Simulation summary

antiperovskite Ti3InN / PBEsol+DMFT / largest long-lived d-shell local moment in the paramagnetic state: 0.270 μ_B / largest instantaneous d-shell moment m_inst: 1.624 μ_B / quasiparticle mass enhancement factor m*/mb: 1.345
CoGaS (space group No. 31) / PBEsol+DMFT / largest long-lived d-shell local moment in the paramagnetic state: 0.180 μ_B / largest instantaneous d-shell moment m_inst: 1.408 μ_B / quasiparticle mass enhancement factor m*/mb: 1.302
NbPtGa (space group No. 216) / PBEsol+DMFT / largest long-lived d-shell local moment in the paramagnetic state: 0.000 μ_B / largest instantaneous d-shell moment m_inst: 1.724 μ_B
V2CN (space group No. 156), in the unit cell of Ta2CN / PBEsol+DMFT / largest long-lived d-shell local moment in the paramagnetic state: 1.275 μ_B / largest instantaneous d-shell moment m_inst: 2.095 μ_B / quasiparticle mass enhancement factor m*/mb: 2.315